Calculated properties

Ga₃NP₂ [No. 44], -0.8% biaxial strain in the (001) plane by PBEsol → volume per atom 16.7 Å³ per atom
MgLu₃O [No. 221] by HISS → N(E) within ~0.4 eV of E_F 0.489 states/eV per atom, Hill shear modulus 54.93 GPa, aggregate Young's modulus Y (VRH) 133.0 GPa, ω_max(Γ) of the simulation cell 353.8 1/cm, Poisson's ratio (Voigt–Reuss–Hill average) 0.211, speed of sound (longitudinal, polycrystalline) 4.095 km s⁻¹
K₄H₂SeSI₂ [No. 6] by HSE06 → calculated energy band gap 4.31 eV
Al3PAs2 [I-4m2], +2% biaxial strain in the (001) plane, other dimensions held by HSE06 → calculated direct gap E_g,dir 2.580 eV